{"compound": "In₄Ta₂O₁₁", "space_group": "#2", "system": "fixed Bi₄Ta₂O₁₁ cell", "method": "PBEsol", "remark": "doubtful", "reciprocal of the direction-averaged inverse hole effective mass [m_0]": 3.716}
{"compound": "CaZn₂O₃", "space_group": "#156", "system": "under 6 GPa", "method": "PBEsol", "remark": "doubtful", "reciprocal of the direction-averaged inverse hole effective mass [m_0]": 1.163}
{"compound": "Na₂LiAu₃C₆", "space_group": "#155", "method": "LAK", "reciprocal of the direction-averaged inverse hole effective mass [m_0]": 0.879, "50th-percentile optical transition energy [eV]": 5.203}
{"compound": "cadmium metatantalate", "space_group": "#12", "method": "HSE06", "remark": "doubtful", "reciprocal of the direction-averaged inverse hole effective mass [m_0]": 1.185}
{"compound": "ordered In₀.₅Al₀.₅P", "space_group": "#115", "method": "r²SCAN", "reciprocal of the direction-averaged inverse hole effective mass [m_0]": 0.283}
{"compound": "BiSF", "space_group": "#186", "method": "TASK", "reciprocal of the direction-averaged inverse hole effective mass [m_0]": 0.753}
{"compound": "Li₅PO", "space_group": "#123", "method": "OFR2", "reciprocal of the direction-averaged inverse hole effective mass [m_0]": 0.400}
{"compound": "yttrium niobate", "space_group": "#141", "method": "PBEsol", "reciprocal of the direction-averaged inverse hole effective mass [m_0]": 1.493, "shear modulus (VRH average) [GPa]": 42.61, "modulus of elasticity (Hill average) [GPa]": 115.7, "elastic stiffness constant C11 [GPa]": 236.0, "elastic stiffness constant C12 [GPa]": 70.75}
{"compound": "YGaCl₆", "space_group": "#148", "system": "fixed BiGaCl₆ cell", "method": "optB88-vdW", "reciprocal of the direction-averaged inverse hole effective mass [m_0]": 2.544}
{"compound": "SrAu₂GeS₂Se₂", "space_group": "#1", "method": "r²SCAN", "reciprocal of the direction-averaged inverse hole effective mass [m_0]": 0.724}
{"compound": "ScPb2TaO6", "space_group": "P4/mmm", "system": "at 8 GPa", "method": "vdW-DF-cx", "remark": "doubtful", "reciprocal of the direction-averaged inverse hole effective mass [m_0]": 0.461}
{"compound": "CdZnAsH", "space_group": "R-3m", "method": "r²SCAN", "reciprocal of the direction-averaged inverse hole effective mass [m_0]": 1.184}
{"compound": "LaSeBr", "space_group": "Pnma", "method": "PBEsol", "reciprocal of the direction-averaged inverse hole effective mass [m_0]": 0.544}
{"compound": "lead zirconate", "space_group": "#99", "method": "LDA", "reciprocal of the direction-averaged inverse hole effective mass [m_0]": 0.538}
{"compound": "Ca₃In₃Si₂TaO₁₄", "space_group": "#150", "system": "fixed Ca₃Ga₃Si₂TaO₁₄ cell", "method": "HSE06", "remark": "doubtful", "reciprocal of the direction-averaged inverse hole effective mass [m_0]": 1.318}
{"compound": "SrLu₂HfO₆", "space_group": "#148", "system": "biaxial ε∥ = -1%, (0001) plane", "method": "r²SCAN", "reciprocal of the direction-averaged inverse hole effective mass [m_0]": 3.183}